Calculated properties

Crystal	Space group	System	Functional	Remark	Result
amorphous Si2N2O	-	reaction Si-N + HCl → Si-Cl + H-N of one molecule with one Si-N bond, at one 1.72 Å bond picked for a low transition state, with the attacked Si bonded to 1 O and 3 N, and the leaving N to 3 Si at angles of 87° and 122° to the bond	r2SCAN on r2SCAN+rVV10 geometries	the same calculation in r2SCAN+rVV10 missed its lab check on reaction energies; a learned potential made the glass; the attacked bond doesn't fully break	E(product) − E(empty glass) − E(free molecule) 0.49 eV
V_O–2F complex near the a-SiO2/β-Ga2O3(-201) interface	-	β-Ga2O3, d = 1.0 Å from interface 1	HSE06 hybrid DFT	one site in one model; shallow levels aren't counted	stable charge state q for EF at valence-band maximum of β-Ga2O3 1 e; lowest-formation-energy charge state, EF at CBM of β-Ga2O3 0.00 e
Pd_6 supported on β-Si3N4 (10-10) with 4.5 NH2 per nm² and 4.5 NH per nm²	-	non-reacted adsorption configuration	HSE06+D3(BJ)//r2SCAN+rVV10	the same calculation in r2SCAN+rVV10 missed its lab check; an atom lies within the surface; a lower flat form between the capping groups may have been missed; the program warned about an electronic state; the flat form isn't level	heaped or upright minus flat-lying energy difference -1.16 eV
α-cristobalite SiO2(101) with 4.9 single silanols per nm²	-	those unreacted O-H bonds that were held in place (5 per cell) around the step O-HfCl3* + H → O-HfCl2* + HCl (earlier: HfCl4 binds at O-H and loses Cl as HCl), 1.6 nm² cell	finite-field PBEsol	not checked against measurements; the product may have lower forms; each bond is taken as a local mode	summed IR stretch intensity (after the step, E ⊥ surface) 163 km/mol
alpha-Al2O3	-	Fe interstitial, charge state +3, 1 unpaired electron, free-carrier scattering neglected, defect concentration 1 × 10²⁰ cm⁻³	r2SCAN + T-matrix and Boltzmann transport	this method missed its lab check on dopants that give free carriers; the defect's scattering is probably a little low; leaves out scattering by the defect's spin or reorientation	⟨τph-def⁻¹⟩ at 2 THz 2.5 ns⁻¹; ⟨τph-def⁻¹⟩ at 3 THz 13 ns⁻¹; ⟨τph-def⁻¹⟩ at 4 THz 46 ns⁻¹; ⟨τph-def⁻¹⟩ at 6 THz 300 ns⁻¹; ⟨τph-def⁻¹⟩ at 8 THz 230 ns⁻¹; ⟨τph-def⁻¹⟩ at 12 THz 240 ns⁻¹
amorphous HfO2 with 6.7 OH per nm²	-	Cl atom (bonded to Hf of the surface) of reacted WCl6 (split into Cl5W (on Hf and O) and Cl (on Hf)), coverage 0.84 per nm²	HSE06 ΔSCF on r2SCAN+rVV10 geometries	not checked against measurements; one small patch, and a learned potential made the glass; other products may be lower	Cl 2p3/2 BE shift (reference: Cl attached to W in WCl6 vapor) -3.11 eV
HfZrO4	Pc, monoclinic	complex of a N-on-O substitution and a N-on-O substitution, polar orthorhombic phase, Hf and Zr in alternate (001) planes, charge +3, spin 1/2, on the O site with 2 Hf and 1 Zr at a mean 2.11 Å and the O site with 2 Hf and 2 Zr at a mean 2.19 Å, about C1 symmetry, nucleus: N with 1 N at 1.17 Å, 2 Hf at 2.26 to 2.70 Å and 1 Zr at 2.42 Å, part of the defect and with the most spin	HSE06 hybrid DFT	-	p-orbital spin population in the atom's PAW sphere 0.300 electrons
gaseous Ti(vinyl)4	-	name: tetravinyltitanium	binary-encounter-Bethe (BEB) theory on G0W0 levels//ωB97X-D3(BJ)	not checked against measurements	electron-impact total ionization cross section (TICS) at 10 eV 0.173 Å²; electron-impact total ionization cross section (TICS) at 12 eV 2.12 Å²; electron-impact total ionization cross section (TICS) at 15 eV 5.32 Å²; electron-impact total ionization cross section (TICS) at 20 eV 11.1 Å²; electron-impact total ionization cross section (TICS) at 30 eV 19.2 Å²; electron-impact total ionization cross section (TICS) at 50 eV 25.2 Å²